DFT results

1. RbAuH2 (rubidium gold hydride) (space group #140): r2SCAN meta-GGA mean Rb Bader volume 27.0 Å^3, mean Au Bader volume 33.2 Å^3, mean H Bader volume 9.0 Å^3
2. Br3 F5 Pu3 (space group #189): r2SCAN+U mean Pu Bader volume 20.9 Å^3, mean Br Bader volume 43.9 Å^3, mean F Bader volume 15.7 Å^3